Computed values

| formula | space group | functional | result | experimental value |
|---|---|---|---|---|
| NaCuTe2 | P4/nmm | r²SCAN+rVV10 | volume 25.1 Å³ per atom | - |
| NiAs-type MgTe | P63/mmc | DFT (PBE) | ΔH_f -0.83 eV/atom | MgTe (wurtzite, P63mc): formation enthalpy -209.2 kJ/mol (298 K) |
| kesterite-type copper zinc silicon selenide | - | a calculation of effective masses (r²SCAN on HSE06's structure, without spin-orbit coupling) | mean hole effective mass m_h* 1.01 m_0; conduction-band density of states effective mass 0.14 m_0; effective electron mass m_n* in the direction of lowest mass 0.15 m_0; maximum directional electron effective mass 0.15 m_0; splitting between the lowest and next conduction bands at the conduction band minimum 0.98 eV; valence-band DOS effective mass 1.85 m_0 | - |
| BaPtC3 | P6/mmm | DFT (r2SCAN) | volume 16.3 Å³ per atom | - |
| Li3NbS4 | I-42m | hybrid DFT (HSE06) | calculated bandgap energy 3.39 eV | - |
| ScIrAl2 | Fm-3m | DFT (PBE) | density 7.74 g/cm3; energy above the convex hull of competing phases 148 meV atom⁻¹; energy of cohesion 5.28 eV/atom; DOS(E_F) 0.39 per eV per atom | - |
| Ag3Ga | Pmmn | linear response in r²SCAN | electron-phonon coupling strength 0.49 | - |
| LiSnBr3 | P63 | DFT (r2SCAN) | ε_elec from r2SCAN 4.68 | - |
| Li2Si | R-3m | r²SCAN+rVV10 | ΔH_f -0.23 eV/atom | - |
| LiPd2CuH | P4/mmm | phonons alone in PBEsol, at 300 K | 300 K mean free path of conduction electrons 20.3 nm | - |
| Y2Au2Pb | P42/mnm | PBEsol, at 300 K with vibrations | PBEsol volume at 300 K including vibrational effects 23.47 Å³ per atom | - |
| CdSbS3 | P-1 | r²SCAN+rVV10 | ΔH_f -0.37 eV/atom | - |
| Na3AlTa2O8 | Pmc21 | DFT (r2SCAN) | magnetic moment per atom 0.00 μB/atom | - |
| SrMgPF | P4/nmm | DFT (r2SCAN) | volume 19.8 Å³ per atom | - |
| ordered CsMg0.5Zn0.5Cl3 | Fm-3m | hybrid DFT (HSE06) | calculated lowest direct bandgap 4.02 eV; density 3.62 g/cm3; energy above the convex hull of competing phases 78 meV atom⁻¹ | - |
| NaCdAs | Pca21 | DFT (r2SCAN) | density 4.53 g/cm3; energy of cohesion 2.12 eV/atom | - |